Simulation summary

- α-cristobalite SiO2(101) with 4.9 single silanols per nm², band of the C-C stretch of CH3 bonded to C (one mode per cell) at the reacting site after the step Hf-O-H* + ZnEt2 → Hf-O-ZnEt* + C2H6 (earlier: HfCl4 binds at O-H and loses Cl as HCl, then H2O replaces the grafted group's Cl with OH, releasing HCl (three times)), 1.6 nm² cell: r2SCAN+rVV10 (remark: not checked against measurements; the product may have lower forms) infrared intensity I$_⊥$ (per cell, field perpendicular to the surface plane) 0.0 km/mol
- clean Ru(0001), band of the antisymmetric deformation of CH3 bonded to N (mixed with the umbrella of CH3 bonded to N; the higher in wavenumber of 2 such; 2 modes per cell) at the reacting site before the step NMe2* → MeN=CH2* + H* (earlier: NMe2 is adsorbed alone), computational cell 1.0 nm² in area: rev-vdW-DF2 (remark: not checked against measurements) infrared intensity I$_⊥$ (per cell, field perpendicular to the surface plane) 3.1 km/mol
- (001) facet of monoclinic HfO$_2$ hydroxylated to 7.6 bridging OH sites per nm², band of the antisymmetric Hf-O stretch of OH bonded to two Hf (mixed with the antisymmetric Hf-O stretch of O bonded to two Hf and Mo; 2 modes per cell) at the reacting site before the step O-H* + O-MoO2Cl* → (O)2MoO2* + HCl (earlier: MoO2Cl2 binds at O-H and loses Cl as HCl), computational cell 1.1 nm² in area: PBEsol (remark: not checked against measurements; less sure, as it couples to atoms that were held) infrared intensity I$_⊥$ (per cell, field perpendicular to the surface plane) 6.2 km/mol
- (0001)-oriented β-Si$_3$N$_4$ with 6.0 NH$_2$ and 6.0 NH surface species per nm², band of the skeletal bend at C bonded to three C and Ru (the higher in wavenumber of 2 such; one mode per cell) at the reacting site after the step N-H* + Ru(EtCp)(dmpd) → N-Ru(EtCp)* + Hdmpd (dmpd = 2,4-dimethylpentadienyl), computational cell 1.5 nm² in area: PBEsol (remark: not checked against measurements; the product may have lower forms) infrared intensity I$_⊥$ (per cell, field perpendicular to the surface plane) 2.5 km/mol
- (-111) facet of monoclinic ZrO$_2$ hydroxylated to 4.5 bridging OH sites per nm², band of the rock of CH3 bonded to Si (the higher in wavenumber of 2 such; 3 modes per cell) at the reacting site after the step O-H* + SiMe3(NMe2) → O-SiMe3* + HNMe2, computational cell 1.3 nm² in area: PBEsol (remark: not checked against measurements; the product may have lower forms; rough, from few k-points) IR band intensity per simulation cell (sum over both field directions parallel to the surface) 360 km/mol
- O/Ir(111) at θ = 1/4 ML, fcc hollow sites, (2×2), band of the bend of CH bonded to two C and Ru (mixed with the C-C stretch of CH bonded to two C and Ru; the 4th highest in wavenumber of 6 such; 2 modes per cell) at the reacting site after the step RuCp2 → Ru(C5H5)* + C5H5*, computational cell 1.0 nm² in area: r2SCAN+rVV10 (remark: not checked against measurements; the product may have lower forms) infrared intensity I$_⊥$ (per cell, field perpendicular to the surface plane) 1.2 km/mol
- (2×1)-reconstructed Si(100) surface with each dimer atom capped by a single H, band of the Si-H stretch of SiH bonded to three Si (the lower in wavenumber of 2 such; one mode per cell) at the reacting site after the step Si-H* + Mo(NtBu)2(NMe2)2 → Si-Mo(NtBu)2(NMe2)* + HNMe2, computational cell 1.2 nm² in area: rev-vdW-DF2 (remark: not checked against measurements; the product may have lower forms) infrared intensity I$_⊥$ (per cell, field perpendicular to the surface plane) 14 km/mol
- clean Al(111), band of the umbrella of CH3 bonded to N (2 modes per cell) at the reacting site after the step SiMe3(NMe2) → SiMe3* + NMe2*, computational cell 1.1 nm² in area: PBEsol (remark: not checked against measurements; the product may have lower forms) infrared intensity I$_⊥$ (per cell, field perpendicular to the surface plane) 0.1 km/mol
- otherwise hydrogen-passivated Si$_{0.25}$Ge$_{0.75}$(001)-2×1 surface, band of the antisymmetric stretch of H bonded to B and Si (mixed with the symmetric stretch of H bonded to B and Si; one mode per cell) at the reacting site after the step B2H6(g) → BH3* + BH3(g) (at the two atoms of one dimer (bare Si and bare Si)), computational cell 2.5 nm² in area: PBEsol (remark: not checked against measurements; the product may have lower forms) infrared intensity I$_⊥$ (per cell, field perpendicular to the surface plane) 4.6 km/mol
- amorphous InGaZnO$_4$ with 6.9 OH/nm², band of the bend of OH bonded to Ga (mixed with the bend of OH bonded to two Zn; the higher in wavenumber of 2 such; one mode per cell) at the reacting site before the step O-H* + O-AlMe2* → (O)2AlMe* + CH4 (earlier: AlMe3 monomer binds at O-H and loses Me as CH4), computational cell 1.2 nm² in area: rev-vdW-DF2 (remark: not checked against measurements; one small patch, and a learned potential made the glass) infrared intensity I$_⊥$ (per cell, field perpendicular to the surface plane) 2.0 km/mol